First-principles data

Q: What does DFT (r2SCAN) give for Li3La2CeS6 (C2/m)?
A: The La 5d orbital occupancy per atom is 1.7, the La 4f orbital occupancy per atom is 0.2, the mean energy of the filled lanthanum 4f states measured from the valence band edge is -2.64 eV, the Ce 5d orbital occupancy per atom is 1.8, the Ce 4f orbital occupancy per atom is 1.2 and the mean energy of the filled cerium 4f states measured from the valence band edge is -0.30 eV.

Task: estimate the DFT (r2SCAN) result for BaCrSe2F (P21/m).
Answer: Ba 5p orbital occupancy per atom 6.0, mean energy of the filled barium 5p states measured from the valence band edge -12.66 eV, Cr 3d orbital occupancy per atom 4.5, mean energy of the filled chromium 3d states measured from the valence band edge -1.98 eV, Se 4p orbital occupancy per atom 4.9 and mean energy of the filled selenium 4p states measured from the valence band edge -2.13 eV

Q: What does r²SCAN+U give for K2Li2PuO4 (C2/m)?
A: The K 3p orbital occupancy per atom is 5.9, the mean energy of the filled potassium 3p states measured from the valence band edge is -13.80 eV, the Pu 6d orbital occupancy per atom is 1.5, the mean energy of the filled plutonium 6d states measured from the valence band edge is -3.21 eV, the Pu 5f orbital occupancy per atom is 4.9 and the mean energy of the filled plutonium 5f states measured from the valence band edge is -1.05 eV.

Task: estimate the r²SCAN+rVV10 result for La4SnSbTe2 (P2/m).
Answer: Te 5s orbital occupancy per atom 1.6, occupied Te 5s band center relative to the Fermi level -11.92 eV, Te 5p orbital occupancy per atom 4.5 and occupied Te 5p band center relative to the Fermi level -3.68 eV

Q: What does r²SCAN+rVV10 give for K2Cu2HgCl6 (C2/m)?
A: The K 3p orbital occupancy per atom is 6.0, the mean energy of the filled potassium 3p states measured from the valence band edge is -13.47 eV, the Cu 3d orbital occupancy per atom is 9.8, the mean energy of the filled copper 3d states measured from the valence band edge is -1.10 eV, the Hg 5d orbital occupancy per atom is 10 and the mean energy of the filled mercury 5d states measured from the valence band edge is -6.84 eV.

Q: What does DFT (r2SCAN) give for Ca5MgAu6 (Immm)?
A: The Au 5d orbital occupancy per atom is 9.8 and the occupied Au 5d band center relative to the Fermi level is -4.76 eV.

Task: estimate the r²SCAN+rVV10 result for C20H22CdN8O6 (P-1).
Answer: N 2p orbital occupancy per atom 3.0, mean energy of the filled nitrogen 2p states measured from the valence band edge -4.65 eV, H 1s orbital occupancy per atom 0.7 and mean energy of the filled hydrogen 1s states measured from the valence band edge -5.59 eV

Task: estimate the r²SCAN+rVV10 result for ReSbO2F8 (P21/c).
Answer: Re 5d orbital occupancy per atom 3.7, mean energy of the filled rhenium 5d states measured from the valence band edge -4.42 eV, Sb 5s orbital occupancy per atom 0.6, mean energy of the filled antimony 5s states measured from the valence band edge -7.42 eV, Sb 5p orbital occupancy per atom 0.8 and mean energy of the filled antimony 5p states measured from the valence band edge -4.03 eV

Q: What does r²SCAN+rVV10 give for C14H12F2N2O3 (P-1)?
A: The C 2p orbital occupancy per atom is 2.6, the mean energy of the filled carbon 2p states measured from the valence band edge is -5.07 eV, the H 1s orbital occupancy per atom is 0.6, the mean energy of the filled hydrogen 1s states measured from the valence band edge is -6.38 eV, the O 2p orbital occupancy per atom is 4.7 and the mean energy of the filled oxygen 2p states measured from the valence band edge is -3.29 eV.

Q: What does r²SCAN+rVV10 give for Cs4AgAuI2 (P2/m)?
A: The Cs 5p orbital occupancy per atom is 6.0, the mean energy of the filled cesium 5p states measured from the valence band edge is -8.65 eV, the Ag 4d orbital occupancy per atom is 10, the mean energy of the filled silver 4d states measured from the valence band edge is -2.84 eV, the Au 5d orbital occupancy per atom is 10 and the mean energy of the filled gold 5d states measured from the valence band edge is -2.30 eV.

Q: What does DFT (r2SCAN) give for ZrAu (P4/nmm)?
A: The Zr 4d orbital occupancy per atom is 3.1, the occupied Zr 4d band center relative to the Fermi level is -1.92 eV, the Au 5d orbital occupancy per atom is 9.6 and the occupied Au 5d band center relative to the Fermi level is -5.15 eV.

Q: What does r²SCAN+rVV10 give for La3PtTe2 (I4/mmm)?
A: The Te 5s orbital occupancy per atom is 1.6, the occupied Te 5s band center relative to the Fermi level is -11.99 eV, the Te 5p orbital occupancy per atom is 4.4 and the occupied Te 5p band center relative to the Fermi level is -3.68 eV.

Task: estimate the r²SCAN+rVV10 result for C2H6N10 (P-1).
Answer: C 2p orbital occupancy per atom 2.2, mean energy of the filled carbon 2p states measured from the valence band edge -6.28 eV, H 1s orbital occupancy per atom 0.5, mean energy of the filled hydrogen 1s states measured from the valence band edge -7.69 eV, N 2p orbital occupancy per atom 3.5 and mean energy of the filled nitrogen 2p states measured from the valence band edge -4.89 eV

Task: estimate the DFT (r2SCAN) result for SrRhCu3 (Cmcm).
Answer: Rh 4d orbital occupancy per atom 8.6, occupied Rh 4d band center relative to the Fermi level -2.48 eV, Cu 3d orbital occupancy per atom 9.8 and occupied Cu 3d band center relative to the Fermi level -2.85 eV

Q: What does DFT (r2SCAN) give for MnPd14Ge (Amm2)?
A: The Ge 4p orbital occupancy per atom is 2.7 and the occupied Ge 4p band center relative to the Fermi level is -4.41 eV.

Task: estimate the r²SCAN+U result for Ra2YCr3O8 (P4/mmm).
Answer: Y 4d orbital occupancy per atom 1.2, occupied Y 4d band center relative to the Fermi level -4.68 eV, Cr 3d orbital occupancy per atom 4.2, occupied Cr 3d band center relative to the Fermi level -3.13 eV, O 2p orbital occupancy per atom 5.1 and occupied O 2p band center relative to the Fermi level -3.67 eV

Q: What does DFT (r2SCAN) give for La6FeSn2 (Fm-3m)?
A: The Sn 5s orbital occupancy per atom is 1.4, the occupied Sn 5s band center relative to the Fermi level is -6.94 eV, the Sn 5p orbital occupancy per atom is 3.0 and the occupied Sn 5p band center relative to the Fermi level is -1.66 eV.

Q: What does DFT (r2SCAN) give for Na2Sn3F8 (P1)?
A: The Sn 5s orbital occupancy per atom is 1.7, the mean energy of the filled tin 5s states measured from the valence band edge is -3.23 eV, the Sn 5p orbital occupancy per atom is 0.9, the mean energy of the filled tin 5p states measured from the valence band edge is -3.12 eV, the F 2p orbital occupancy per atom is 5.7 and the mean energy of the filled fluorine 2p states measured from the valence band edge is -3.74 eV.

Q: What does DFT (r2SCAN) give for Y2HfNiCu2Al3 (Amm2)?
A: The Cu 3d orbital occupancy per atom is 9.6, the occupied Cu 3d band center relative to the Fermi level is -3.49 eV, the Al 3p orbital occupancy per atom is 2.5 and the occupied Al 3p band center relative to the Fermi level is -2.67 eV.

Task: estimate the r²SCAN+U+rVV10 result for CsAg2MoCl8 (P-1).
Answer: Cs 5p orbital occupancy per atom 6.0, occupied Cs 5p band center relative to the Fermi level -6.78 eV, Ag 4d orbital occupancy per atom 9.7, occupied Ag 4d band center relative to the Fermi level -2.52 eV, Mo 4d orbital occupancy per atom 4.4 and Cl 3p orbital occupancy per atom 5.4

Task: estimate the DFT (r2SCAN) result for Na2MgHfSe4 (P2/m).
Answer: Hf 5d orbital occupancy per atom 2.6, Se 4p orbital occupancy per atom 5.0 and mean energy of the filled selenium 4p states measured from the valence band edge -2.09 eV

Q: What does DFT (r2SCAN) give for Rb3Pm2SmO6 (C2/m)?
A: The O 2p orbital occupancy per atom is 5.0 and the mean energy of the filled oxygen 2p states measured from the valence band edge is -0.91 eV.

Task: estimate the DFT (r2SCAN) result for BaAg2CrS4 (I222).
Answer: S 3p orbital occupancy per atom 4.9 and mean energy of the filled sulfur 3p states measured from the valence band edge -3.55 eV

Task: estimate the DFT (r2SCAN) result for Hf2Ni3Si4 (Cmce).
Answer: Hf 5d orbital occupancy per atom 3.4, occupied Hf 5d band center relative to the Fermi level -3.20 eV, Ni 3d orbital occupancy per atom 8.9, occupied Ni 3d band center relative to the Fermi level -2.89 eV, Si 3p orbital occupancy per atom 2.9 and occupied Si 3p band center relative to the Fermi level -4.61 eV

Task: estimate the DFT (r2SCAN) result for MgPa4O10 (I4/m).
Answer: Pa 6d orbital occupancy per atom 1.5, occupied Pa 6d band center relative to the Fermi level -6.86 eV, Pa 5f orbital occupancy per atom 1.6, occupied Pa 5f band center relative to the Fermi level -4.01 eV, O 2p orbital occupancy per atom 4.7 and occupied O 2p band center relative to the Fermi level -5.75 eV

Task: estimate the r²SCAN+U result for In2UBr6 (P21/c).
Answer: In 5s orbital occupancy per atom 2.0, mean energy of the filled indium 5s states measured from the valence band edge -1.99 eV, In 5p orbital occupancy per atom 0.8, U 6d orbital occupancy per atom 2.2, U 5f orbital occupancy per atom 2.8 and mean energy of the filled uranium 5f states measured from the valence band edge -0.80 eV

Task: estimate the r²SCAN+rVV10 result for Ba3TeS2 (Immm).
Answer: S 3p orbital occupancy per atom 5.5 and mean energy of the filled sulfur 3p states measured from the valence band edge -1.23 eV

Q: What does r²SCAN+rVV10 give for KSbSe2 (P-1)?
A: The K 3p orbital occupancy per atom is 6.0, the mean energy of the filled potassium 3p states measured from the valence band edge is -13.20 eV, the Sb 5s orbital occupancy per atom is 1.8, the mean energy of the filled antimony 5s states measured from the valence band edge is -8.27 eV, the Sb 5p orbital occupancy per atom is 2.6 and the Se 4p orbital occupancy per atom is 4.7.

Task: estimate the DFT (r2SCAN) result for La3Ru2Ag (P4/mmm).
Answer: Ag 4d orbital occupancy per atom 9.8 and occupied Ag 4d band center relative to the Fermi level -5.08 eV

Task: estimate the DFT (r2SCAN) result for Sr2YBiO6 (P21/c).
Answer: Y 4d orbital occupancy per atom 1.3, mean energy of the filled yttrium 4d states measured from the valence band edge -1.87 eV, Bi 6s orbital occupancy per atom 1.0, mean energy of the filled bismuth 6s states measured from the valence band edge -7.98 eV, Bi 6p orbital occupancy per atom 1.1 and mean energy of the filled bismuth 6p states measured from the valence band edge -3.36 eV

Task: estimate the r²SCAN+rVV10 result for C22H20CoN6O10 (P-1).
Answer: Co 3d orbital occupancy per atom 7.2, mean energy of the filled cobalt 3d states measured from the valence band edge -1.85 eV, C 2p orbital occupancy per atom 2.5, mean energy of the filled carbon 2p states measured from the valence band edge -6.09 eV, O 2p orbital occupancy per atom 4.7 and mean energy of the filled oxygen 2p states measured from the valence band edge -5.08 eV

Q: What does r²SCAN+rVV10 give for C13H15NO6 (P21)?
A: The C 2p orbital occupancy per atom is 2.7, the mean energy of the filled carbon 2p states measured from the valence band edge is -4.74 eV, the H 1s orbital occupancy per atom is 0.6, the mean energy of the filled hydrogen 1s states measured from the valence band edge is -5.33 eV, the O 2p orbital occupancy per atom is 4.5 and the mean energy of the filled oxygen 2p states measured from the valence band edge is -3.93 eV.